Compound	Space group	System	Method	Remark	Result
thermal ALD of NiSi on Ni/Si-terminated NiSi(111) using the pulse sequence Ni(acac)2/SiHCl$_3$/H$_2$	-	doses: 10 Pa for 2 s then 100 Pa for 10 s then 100 Pa for 10 s, with 5 s purges, acac: acetylacetonate	a mean-field microkinetic model on RPBE//rev-vdW-DF2 (worse than guessing on published processes)	this model missed its lab check; growth from the precursor alone may be false; the model has no sink for the precursor's carbon, so any that stays limits growth; some by-products' volatility is assumed; saturation is unsure, as dense layers rebuild the surface; no growth of NiSi; that may be false, as this functional puts deposition too far uphill	net Ni gain per ALD cycle at a substrate temperature of 100 °C 0.00 atoms/nm²; net Si gain per ALD cycle at a substrate temperature of 100 °C 0.00 atoms/nm²; net Ni gain per ALD cycle at a substrate temperature of 200 °C 0.00 atoms/nm²; net Si gain per ALD cycle at a substrate temperature of 200 °C 0.00 atoms/nm²; net Ni gain per ALD cycle at a substrate temperature of 300 °C 0.00 atoms/nm²; net Si gain per ALD cycle at a substrate temperature of 300 °C 0.00 atoms/nm²
clean Mo(110) surface	-	C atom (in C8H10O2Ru; bonded to 3 C and Ru; one of 2 alike) of the adsorbed product of the step Ru(dmbd)(CO)3 → Ru(dmbd)(CO)2* + CO* (dmbd = 2,3-dimethylbutadiene), coverage 0.89 per nm²	RPBE ΔSCF on r2SCAN+rVV10 geometries	its lab check passed, but had no case like this; the product may have lower forms; a charge-transfer final state, so the main line may lie higher	binding energy E$_b$ of the carbon 1s level with respect to the Fermi energy after calibration to one experimental line 284.66 eV
the reaction Ru(Cp)* + O* → Ru(cyclo[CCHCHCHCH])* + OH* on Ru(0001)	-	-	harmonic transition-state theory on RPBE//rev-vdW-DF2	-	common logarithm of the rate constant of the forward reaction in s⁻¹ per site, at 200 °C and unit coverages -9.0; common logarithm of the rate constant of the forward reaction in s⁻¹ per site, at 300 °C and unit coverages -5.3; common logarithm of the rate constant of the forward reaction in s⁻¹ per site, at 400 °C and unit coverages -2.7; lg(k$_{rev}$/s⁻¹) at 300 °C, site-normalised, unit coverages 5.8
HfZrO4	Pc	Ca migration by the interstitial mechanism, an ordered alloy, path: the lowest for long-range travel along one line, charge +2	DFT-r2SCAN	depends on the cell's size; a rival form or path lies close; not checked against measurements	migration volume (positive if pressure raises the barrier) 3.0 Å³; dE_m/dε for in-plane biaxial strain, (001) plane (ε > 0 in tension) -76 meV/%; strain derivative of the migration barrier for uniaxial stress along [100] (tensile strain positive) -83 meV/%
(2×1) Si(100) with Cl on every dimer atom, one each	-	etch step (*Ge)2(*SiCl)SiCl + Cl(g) → (*Ge)2SiCl2 + *SiCl• (Cl• breaking the Si-Si dimer bond; Ge in place of two of the site's Si neighbours), 1.18 nm² cell	HSE06-D3(BJ)//r2SCAN+rVV10	this method missed its lab check on barriers; its electronic state is in doubt; other bonds change too; semilocal DFT tends to lower or remove radicals' barriers; the etchant has already bound at the start; the path was followed in a higher electronic state; the saddle covers only part of the step; the saddle may be that of another motion	reverse barrier 0.83 eV
alpha-quartz SiO$_2$	P3$_2$21	Au$_{i}$ defect, charge +2, spin 1/2, about C2 symmetry, nucleus: Au with 2 O at 2.04 Å, part of the defect and with the most spin	DFT-HSE06	transition-metal guests' couplings missed their lab check; the orbital term is left out, and may be large	smallest-magnitude principal value of the ¹⁹⁷Au hyperfine tensor 332 MHz; ¹⁹⁷Au principal hyperfine coupling constant of intermediate magnitude 355 MHz; largest-magnitude principal value of the ¹⁹⁷Au hyperfine tensor 416 MHz; core-polarization part of the isotropic ¹⁹⁷Au hyperfine coupling -87.1 MHz
gaseous NF2⁺	-	singlet, cation of: nitrogen difluoride	ωB97X-D3(BJ)	-	zero-point energy correction 0.213 eV
gaseous Al(C5H6ClO2)3 (C5H6ClO2 has SMILES CC(=O)C(Cl)=C(C)[O-])	-	from the crystal with space group C2/c, 2 formula units per primitive cell	rev-vdW-DF2	-	total dipole moment 0.20 D; average Al–O bond length 1.889 Å
H2S adsorbed on Cu(100), with half a layer of Cl in fourfold hollows (c(2×2))	-	coverage 0.99 per nm², intact	vdW-DF2	not checked against measurements	E$_{slab}$+ads − E$_{slab}$ − E$_{ads}$,free -0.18 eV
fluorite CaF$_2$	-	As$_{Ca}$ defect	DFT-r2SCAN	this charge state isn't settled	closest arsenic–fluorine distance, charge state -2 2.13 Å; displacement of As from the lattice site in charge state -2 1.00 Å; closest arsenic–fluorine distance, charge state -3 2.22 Å; displacement of As from the lattice site in charge state -3 1.20 Å; closest arsenic–calcium distance, charge state -4 2.71 Å; displacement of As from the lattice site in charge state -4 1.29 Å
neutral Se atom interacting with a neutral Hf atom in vacuum	-	lowest electronic state found, head-on collision, by centre-of-mass energy	scalar-relativistic CCSD(T)	not checked against measurements; lacks spin-orbit coupling, which matters here	r$_{min}$ at 1 eV 1.791 Å; r$_{min}$ at 3 eV 1.738 Å; r$_{min}$ at 10 eV 1.614 Å; r$_{min}$ at 30 eV 1.422 Å; r$_{min}$ at 300 eV 0.905 Å
aqueous cleavage of the Si-Si bond of Si(BH3⁻)(SiH3)(OH)-SiH3 (a cluster model of silicon with boron) by HF	-	3 further explicit waters, etchant at 1 mol/L, direct path with no adduct	PBE0-D3(BJ)/SMD//B3LYP-D4	this method missed its lab check; in ωB97M-V/SMD it lies below a neighboring minimum, so is no barrier from that side	free energy of the second transition state (2 hydrogen transfers) with respect to the isolated reactants at 25 °C 58.2 kJ/mol
cubic Rh	Fm$\bar{3}$m	jump of one solute Ir atom into a neighboring Rh vacancy, 2.69 Å jump with fractional vector 0, 0.5, 0.5	RPBE	not checked against measurements	migration energy E$_m$ 2.09 eV
hexagonal VN	P$\bar{6}$m2	H hopping between interstitial positions	RPBE on rescaled r2SCAN geometries	not checked against measurements	migration energy for three-dimensional diffusion excluding zero-point energy 1.65 eV; activation energy for three-dimensional migration including r2SCAN zero-point energy 1.67 eV
melt-quenched amorphous InGaZnO$_4$ (quench rate 270 K/ps)	-	O atom (neighbours Zn at 1.93 Å (which has 4 O), Zn at 1.97 Å (3 O), In at 2.01 Å (4 O); 2.52 Å from the defect) at an O vacancy holding one H (charge -1; as H on metal; the missing O was bonded to 2 In, 1 Ga and 1 Zn; nearest metals Zn at 1.8 Å, In at 1.8 Å, Ga at 1.9 Å, In at 2.7 Å and Ga at 3.3 Å)	DFT-r2SCAN	such values missed their lab check; a learned potential made the glass; it may ionize in a larger cell; metals trap two of the electrons, and in HSE06 such forms are almost never as stable as charge +1; includes a lasting rearrangement of the glass; the sign means little, as η is near 1	¹⁷O quadrupole coupling C_Q (eQV_zz/h) 4.67 MHz; EFG asymmetry parameter η 0.92
product complex of the gas-phase silylation Rh(EtCp)(CO)2 + SiH4 → Rh(SiH3)(CO)2 + EtCpH	-	singlet; EtCpH: 1-ethylcyclopentadiene	ωB97M-V//ωB97X-D3(BJ)	not checked against measurements	enthalpy minus the summed enthalpies of the isolated reactants, all at 298 K 23.3 kJ/mol
alpha-Al$_2$O$_3$	R$\bar{3}$c	F$_{O}$-N$_{O}$ complex, in its lowest form at each charge	DD-r2SCAN	the supercell may bias an open shell's anisotropy; not checked against measurements	slope of defect formation energy vs. (001) biaxial tensile strain, charge state +1, Fermi level at VBM -21 meV/%; dE_f/dε for uniaxial stress ∥ [100] (ε > 0 in tension, q = +1, E$_F$ = E$_{VBM}$, min. over orientations) -57 meV/%; formation energy change per unit tensile strain under [100] uniaxial stress, highest value over orientations, q = +1, E$_F$ at the valence band maximum 21 meV/%
a-InGaZnO (In:Ga:Zn = 4:1:1)	-	O atom (of a hydroxyl; neighbours Zn at 2.04 Å (which has 4 O), In at 2.15 Å (6 O), In at 2.18 Å (6 O); H at 1.023 Å; 1.02 Å from the defect) at interstitial H (charge -1; as a hydroxyl; nearest metals In at 2.4 Å, Zn at 2.6 Å, In at 2.8 Å, In at 2.8 Å and In at 3.1 Å)	r2SCAN ΔSCF	a learned potential made the glass; metals trap two of the electrons, and in HSE06 such forms are almost never as stable as charge +1; includes a lasting rearrangement of the glass; without the cell's charged background, about 0.2 eV higher per unit of positive charge	O 1s XPS binding energy shift vs. the mean over O atoms in the defect-free film 0.59 eV
AlN (wurtzite), Sc content 8.33% of cation sites	-	(0001) film at +1% biaxial strain, one quasi-random Al44Sc4N48 cell, uniform polarization reversal through the layered hexagonal structure	DFT-r2SCAN	not checked against measurements	polarisation switching barrier 311.4 meV per formula unit; energy of the switched state relative to the initial state, with the dopant sites unchanged 0.0 meV per formula unit
orthorhombic Si$_2$N$_2$O	Cmc2$_1$	H$_{i}$ defect, in its lowest form at each charge	DFT-HSE06	not checked against measurements	lowest of the three principal elastic dipole components, charge +1, Fermi level pinned to the VBM (positive = lattice dilation) -4.4 eV; intermediate principal double-force moment of the defect (elastic dipole, positive = expansive), charge +1, Fermi level at the top of the valence band -2.9 eV; largest principal elastic dipole component, q = +1, Fermi level referenced to and set at the VBM (positive sign for lattice dilation) -1.8 eV
cubic W	Im$\bar{3}$m	step along [1-10] on the (110) surface, unreconstructed, one layer high, from the vicinal (3 3 -2) surface with terraces 4.7 Å wide	DFT-PBEsol	such dipoles came out smaller than the few measured ones	dipole moment per step-edge period μ$_{step}$ (positive for a work function decrease) 0.378 D
cubic TaC	Fm$\bar{3}$m	F trapped at a vacancy of Ta, F next to 5 Ta and 7 C, host C displaced off the lattice sites, including the vacancy's formation, F taken from HF with release of H2, removed Ta referred to the pure element	PBEsol on rescaled r2SCAN geometries	not checked against measurements	solution energy without ZPE correction 6.29 eV; solution energy including r2SCAN zero-point energy 6.22 eV
a free-standing (100) film of 2 cation layers cut from non-polar orthorhombic (Pbcn) ZrO2	-	indexed on a 5.0 × 5.6 × 5.2 Å cell, bare	PBEsol on r2SCAN+rVV10 geometries	not checked against measurements; the Pbcn crystal isn't quite a minimum; the film left that phase as it relaxed, and what it became depends on the search	surface excess energy per unit area relative to the parent crystal, averaged over both sides 1.144 J m-2; energy above the bulk monoclinic (P21/c) polymorph 1198.9 meV per cation; magnitude of the vacuum-level offset between the two faces 0.00 eV
free-standing ($\bar{1}$11) slab of monoclinic (P21/c) HfO$_2$ with 5 cation layers	-	in-plane lattice relaxed, with areas as cut, bare	r2SCAN+rVV10	not checked against measurements	lower principal in-plane strain from the bulk's lattice (positive if tensile) -1.43 %; higher principal in-plane strain from the bulk's lattice (positive if tensile) -0.36 %; energy gained by relaxing the in-plane lattice 8.6 meV per cation